Formula  System  Theory  Remark  Initial-state chemical shift of the O 1s binding energy from its mean in the defect-free film [eV]  Initial-state oxygen 1s core-electron binding energy minus that of the same atom without the defect [eV]
In-Zn-O in the amorphous phase (In:Zn at. ratio 1:5)  O atom (neighbours Zn at 1.90 Å (which has 3 O), Zn at 1.92 Å (4 O), Zn at 2.01 Å (4 O), Zn at 2.04 Å (4 O); 2.4 Å from the defect) at an O vacancy (charge +2; the missing O was bonded to 4 Zn; nearest metals Zn at 1.9 Å, Zn at 2.3 Å, Zn at 2.3 Å, Zn at 2.6 Å and Zn at 3.1 Å)  r2SCAN meta-GGA  not checked against measurements; a learned potential made the glass; without the cell's charged background, about 0.2 eV higher per unit of positive charge; with the core hole its sign may differ  -0.04  0.85
InGaZnO₄ in a low-density amorphous state at 5.53 g/cm³  O atom (bonded to 2 In and 1 Ga; 3.16 Å from the defect) at an O vacancy holding one H (charge +1; as H on metal; the missing O was bonded to 2 In and 1 Ga; nearest metals In at 2.0 Å, In at 2.2 Å, Ga at 2.9 Å, Ga at 3.1 Å and Zn at 3.2 Å)  r2SCAN meta-GGA  not checked against measurements; a learned potential made the glass; without the cell's charged background, about 0.2 eV higher per unit of positive charge; with the core hole its sign may differ  -0.18  0.20
amorphous In-Ga-Zn oxide (In:Ga:Zn = 2:3:1)  O atom (bonded to 2 In and 1 Ga; 2.52 Å from the defect) at interstitial H (charge +1; as a hydroxyl; nearest metals Ga at 2.4 Å, Zn at 2.8 Å, In at 2.8 Å, In at 3.4 Å and In at 3.5 Å)  r2SCAN meta-GGA  not checked against measurements; a learned potential made the glass; without the cell's charged background, about 0.2 eV higher per unit of positive charge; with the core hole its sign may differ  -0.27  0.23
amorphous In-Zn oxide (In:Zn = 1:1)  O atom (bonded to 1 In and 3 Zn; 2.97 Å from the defect) at an O vacancy (charge 0; the missing O was bonded to 4 In; nearest metals In at 1.7 Å, In at 2.2 Å, In at 2.3 Å, In at 2.6 Å and Zn at 3.1 Å)  r2SCAN meta-GGA  not checked against measurements; a learned potential made the glass; includes a lasting rearrangement of the glass; with the core hole its sign may differ  0.04  -0.07
amorphous In-Ga-Zn-O (In:Ga:Zn = 2:1:1)  O atom (bonded to 2 In and 1 Ga; 3.67 Å from the defect) at an O vacancy holding one H (charge +1; as H on metal; the missing O was bonded to 3 In and 1 Zn; nearest metals In at 1.9 Å, In at 2.5 Å, Zn at 2.6 Å, In at 2.7 Å and In at 3.3 Å)  r2SCAN meta-GGA  not checked against measurements; a learned potential made the glass; includes a lasting rearrangement of the glass; without the cell's charged background, about 0.2 eV higher per unit of positive charge; with the core hole its sign may differ  0.04  0.04
amorphous In-Ga-Zn-O (In:Ga:Zn = 10:1:1)  O atom (bonded to 2 In and 1 Ga; 3.85 Å from the defect) at interstitial H (charge -1; as a hydroxyl; nearest metals In at 2.4 Å, In at 2.5 Å, In at 2.6 Å, In at 2.9 Å and In at 3.1 Å)  r2SCAN meta-GGA  not checked against measurements; a learned potential made the glass; it may ionize in a larger cell; metals trap two of the electrons, and in HSE06 such forms are almost never as stable as charge +1; without the cell's charged background, about 0.2 eV higher per unit of positive charge; with the core hole its sign may differ  0.32  -0.18
In-Zn-O in the amorphous phase (In:Zn at. ratio 5:1)  O atom (bonded to 3 In and 1 Zn; 3.89 Å from the defect) at interstitial H (charge -1; as a hydroxyl; nearest metals In at 2.6 Å, In at 2.7 Å, In at 2.8 Å, In at 2.9 Å and In at 2.9 Å)  r2SCAN meta-GGA  not checked against measurements; a learned potential made the glass; it may ionize in a larger cell; metals trap two of the electrons, and in HSE06 such forms are almost never as stable as charge +1; includes a lasting rearrangement of the glass; without the cell's charged background, about 0.2 eV higher per unit of positive charge; with the core hole its sign may differ  0.19  0.05
In-Zn-O in the amorphous phase (In:Zn at. ratio 1:3)  O atom (bonded to 1 In and 3 Zn; 3.94 Å from the defect) at interstitial H (charge +1; as a hydroxyl; nearest metals Zn at 2.3 Å, Zn at 2.4 Å, Zn at 2.4 Å, Zn at 2.6 Å and Zn at 2.6 Å)  r2SCAN meta-GGA  not checked against measurements; a learned potential made the glass; without the cell's charged background, about 0.2 eV higher per unit of positive charge; with the core hole its sign may differ  0.33  0.40
amorphous In-Ga-Zn-O (In:Ga:Zn = 1:4:1)  O atom (neighbours Ga at 1.86 Å (which has 3 O), Ga at 1.87 Å (4 O), In at 2.33 Å (5 O), In at 2.47 Å (6 O); 2.11 Å from the defect) at an O vacancy holding one H (charge +1; as H on metal; the missing O was bonded to 1 In and 2 Ga; nearest metals Ga at 1.7 Å, Ga at 1.9 Å, In at 2.2 Å, Ga at 3.4 Å and In at 3.4 Å)  r2SCAN meta-GGA  not checked against measurements; a learned potential made the glass; without the cell's charged background, about 0.2 eV higher per unit of positive charge; with the core hole its sign may differ  0.83  0.80
amorphous Ga-Zn oxide (Ga:Zn = 1:5)  O atom (bonded to 4 Zn; 3.55 Å from the defect) at interstitial H (charge +1; as a hydroxyl; nearest metals Zn at 2.4 Å, Zn at 2.6 Å, Zn at 2.6 Å, Zn at 3.0 Å and Ga at 3.0 Å)  r2SCAN meta-GGA  not checked against measurements; a learned potential made the glass; without the cell's charged background, about 0.2 eV higher per unit of positive charge; with the core hole its sign may differ  -0.25  0.04
am-In₂O₃  O atom (bonded to 3 In; 3.87 Å from the defect) at interstitial H (charge +1; as a hydroxyl; nearest metals In at 2.9 Å, In at 2.9 Å, In at 2.9 Å, In at 3.1 Å and In at 3.1 Å)  r2SCAN meta-GGA  not checked against measurements; a learned potential made the glass; without the cell's charged background, about 0.2 eV higher per unit of positive charge; with the core hole its sign may differ  -0.38  0.08
In-Zn-O in the amorphous phase (In:Zn at. ratio 2:1)  O atom (bonded to 3 In; 2.96 Å from the defect) at an O vacancy (charge 0; the missing O was bonded to 3 In; nearest metals In at 1.7 Å, In at 1.8 Å, In at 2.8 Å, In at 3.3 Å and In at 3.7 Å)  r2SCAN meta-GGA  not checked against measurements; a learned potential made the glass; with the core hole its sign may differ  -0.46  -0.07
In-Ga-O in the amorphous phase (In:Ga at. ratio 3:1)  O atom (bonded to 3 In; 2.33 Å from the defect) at interstitial H (charge +1; as a hydroxyl; nearest metals In at 2.4 Å, Ga at 2.7 Å, In at 2.7 Å, In at 2.8 Å and In at 2.9 Å)  r2SCAN meta-GGA  not checked against measurements; a learned potential made the glass; without the cell's charged background, about 0.2 eV higher per unit of positive charge; with the core hole its sign may differ  -0.24  0.24
amorphous In-Ga-Zn-O (In:Ga:Zn = 3:1:2)  O atom (bonded to 3 In and 1 Zn; 3.19 Å from the defect) at an O vacancy holding one H (charge -1; as H on metal; the missing O was bonded to 3 In and 1 Zn; nearest metals In at 1.7 Å, In at 2.1 Å, In at 2.5 Å, In at 2.7 Å and Zn at 3.7 Å)  r2SCAN meta-GGA  not checked against measurements; a learned potential made the glass; it may ionize in a larger cell; metals trap two of the electrons, and in HSE06 such forms are almost never as stable as charge +1; without the cell's charged background, about 0.2 eV higher per unit of positive charge; with the core hole its sign may differ  -0.21  -0.07
amorphous In-Ga-Zn-O (In:Ga:Zn = 1:1:4)  O atom (bonded to 1 In, 1 Ga and 1 Zn; 2.56 Å from the defect) at an O vacancy holding two H (charge 0; as two H on metals; the missing O was bonded to 1 In and 3 Zn; nearest metals Zn at 1.9 Å, Zn at 2.1 Å, Zn at 2.3 Å, In at 2.6 Å and Zn at 3.1 Å)  r2SCAN meta-GGA  not checked against measurements; a learned potential made the glass; with the core hole its sign may differ  0.17  0.20
amorphous In-Ga-Zn oxide (In:Ga:Zn = 5:1:6)  O atom (bonded to 1 In, 1 Ga and 1 Zn; to 2 In, 1 Ga and 1 Zn without the defect; 2.53 Å from the defect) at an O vacancy (charge 0; the missing O was bonded to 2 In and 1 Ga; nearest metals Ga at 1.5 Å, In at 1.8 Å, Zn at 3.2 Å, In at 3.3 Å and Zn at 3.4 Å)  r2SCAN meta-GGA  not checked against measurements; a learned potential made the glass; includes a lasting rearrangement of the glass; with the core hole its sign may differ  0.40  -0.61
Ga-Zn-O in the amorphous phase (Ga:Zn at. ratio 1:2)  O atom (bonded to 2 Ga and 1 Zn; 2.72 Å from the defect) at interstitial H (charge -1; as H on metal; nearest metals Zn at 1.6 Å, Zn at 1.8 Å, Ga at 2.8 Å, Ga at 2.9 Å and Ga at 3.1 Å)  r2SCAN meta-GGA  not checked against measurements; a learned potential made the glass; usually not the lowest form at this charge; without the cell's charged background, about 0.2 eV higher per unit of positive charge; with the core hole its sign may differ  0.21  -0.26
In-Ga-O in the amorphous phase (In:Ga at. ratio 1:5)  O atom (neighbours Ga at 1.86 Å (which has 4 O), Ga at 1.88 Å (4 O), Ga at 1.96 Å (3 O); 2.9 Å from the defect) at an O vacancy (charge 0; the missing O was bonded to 3 Ga; nearest metals Ga at 1.4 Å, Ga at 1.5 Å, Ga at 2.3 Å, Ga at 2.7 Å and Ga at 3.4 Å)  r2SCAN meta-GGA  not checked against measurements; a learned potential made the glass; includes a lasting rearrangement of the glass; with the core hole its sign may differ  0.73  0.54
amorphous Ga-Zn oxide (Ga:Zn = 5:1)  O atom (bonded to 3 Ga; 3.40 Å from the defect) at an O vacancy (charge 0; the missing O was bonded to 2 Ga and 1 Zn; nearest metals Ga at 1.6 Å, Ga at 1.8 Å, Zn at 2.5 Å, Ga at 3.0 Å and Ga at 3.3 Å)  r2SCAN meta-GGA  not checked against measurements; a learned potential made the glass; with the core hole its sign may differ  0.43  0.00
amorphous In-Ga-Zn-O (In:Ga:Zn = 2:2:1)  O atom (bonded to 2 In and 1 Ga; 3.18 Å from the defect) at interstitial H (charge -1; as H on metal; nearest metals Ga at 1.8 Å, In at 2.0 Å, In at 2.7 Å, In at 3.0 Å and Ga at 3.0 Å)  r2SCAN meta-GGA  not checked against measurements; a learned potential made the glass; usually not the lowest form at this charge; without the cell's charged background, about 0.2 eV higher per unit of positive charge; with the core hole its sign may differ  -0.21  0.13
amorphous In-Ga-Zn oxide (In:Ga:Zn = 1:3:6)  O atom (bonded to 1 In and 3 Zn; 3.38 Å from the defect) at interstitial H (charge +1; as a hydroxyl; nearest metals Zn at 2.4 Å, Zn at 2.5 Å, Zn at 2.7 Å, Ga at 2.9 Å and In at 2.9 Å)  r2SCAN meta-GGA  not checked against measurements; a learned potential made the glass; without the cell's charged background, about 0.2 eV higher per unit of positive charge; with the core hole its sign may differ  0.55  0.08
amorphous In-Ga-Zn oxide (In:Ga:Zn = 1:1:2)  O atom (bonded to 1 Ga and 3 Zn; 2.88 Å from the defect) at an O vacancy holding one H (charge -1; as H on metal; the missing O was bonded to 1 In and 2 Zn; nearest metals Zn at 1.9 Å, Zn at 2.3 Å, Zn at 2.9 Å, In at 2.9 Å and Zn at 3.3 Å)  r2SCAN meta-GGA  not checked against measurements; a learned potential made the glass; it may ionize in a larger cell; metals trap two of the electrons, and in HSE06 such forms are almost never as stable as charge +1; includes a lasting rearrangement of the glass; without the cell's charged background, about 0.2 eV higher per unit of positive charge; with the core hole its sign may differ  -0.14  0.03
amorphous In-Ga-Zn oxide (In:Ga:Zn = 1:2:1)  O atom (bonded to 1 In and 2 Ga; 3.50 Å from the defect) at an O vacancy (charge +2; the missing O was bonded to 1 In and 2 Ga; nearest metals Ga at 2.0 Å, In at 2.4 Å, Ga at 2.6 Å, Zn at 2.6 Å and In at 3.2 Å)  r2SCAN meta-GGA  not checked against measurements; a learned potential made the glass; includes a lasting rearrangement of the glass; without the cell's charged background, about 0.2 eV higher per unit of positive charge; with the core hole its sign may differ  0.54  -0.17
am-Ga₂O₃  O atom (bonded to 3 Ga; 3.48 Å from the defect) at an O vacancy holding one H (charge -1; as H on metal; the missing O was bonded to 3 Ga; nearest metals Ga at 1.3 Å, Ga at 1.8 Å, Ga at 2.5 Å, Ga at 3.0 Å and Ga at 3.1 Å)  r2SCAN meta-GGA  not checked against measurements; a learned potential made the glass; metals trap two of the electrons, and in HSE06 such forms are almost never as stable as charge +1; without the cell's charged background, about 0.2 eV higher per unit of positive charge; with the core hole its sign may differ  0.11  -0.64
In-Ga-O in the amorphous phase (In:Ga at. ratio 1:1)  O atom (bonded to 1 In and 2 Ga; 1.72 Å from the defect) at an O vacancy (charge +2; the missing O was bonded to 1 In and 2 Ga; nearest metals Ga at 1.9 Å, In at 2.5 Å, Ga at 2.7 Å, In at 3.4 Å and Ga at 3.5 Å)  r2SCAN meta-GGA  not checked against measurements; a learned potential made the glass; includes a lasting rearrangement of the glass; without the cell's charged background, about 0.2 eV higher per unit of positive charge; with the core hole its sign may differ  0.57  0.12
amorphous In-Ga-Zn-O (In:Ga:Zn = 4:2:3)  O atom (bonded to 3 In; 3.18 Å from the defect) at an O vacancy holding one H (charge -1; as H on metal; the missing O was bonded to 3 In; nearest metals In at 1.4 Å, In at 2.1 Å, In at 2.3 Å, Zn at 2.9 Å and Zn at 3.3 Å)  r2SCAN meta-GGA  not checked against measurements; a learned potential made the glass; it may ionize in a larger cell; metals trap two of the electrons, and in HSE06 such forms are almost never as stable as charge +1; without the cell's charged background, about 0.2 eV higher per unit of positive charge; with the core hole its sign may differ  -0.60  -0.13
amorphous In-Ga-Zn oxide (In:Ga:Zn = 3:1:1)  O atom (bonded to 2 In, 1 Ga and 1 Zn; to 1 In, 1 Ga and 1 Zn without the defect; 3.17 Å from the defect) at interstitial H (charge -1; as a hydroxyl; nearest metals In at 2.7 Å, In at 2.8 Å, In at 2.9 Å, Ga at 2.9 Å and Zn at 3.1 Å)  r2SCAN meta-GGA  not checked against measurements; a learned potential made the glass; it may ionize in a larger cell; metals trap two of the electrons, and in HSE06 such forms are almost never as stable as charge +1; includes a lasting rearrangement of the glass; without the cell's charged background, about 0.2 eV higher per unit of positive charge; with the core hole its sign may differ  -0.13  0.28
amorphous In-Ga-Zn-O (In:Ga:Zn = 5:1:3)  O atom (bonded to 2 In and 1 Zn; to 2 In and 2 Zn without the defect; 2.92 Å from the defect) at an O vacancy holding two H (charge 0; as two H on metals; the missing O was bonded to 3 In and 1 Zn; nearest metals In at 1.9 Å, In at 2.5 Å, In at 2.5 Å, Zn at 2.6 Å and In at 3.6 Å)  r2SCAN meta-GGA  not checked against measurements; a learned potential made the glass; with the core hole its sign may differ  -0.64  -0.50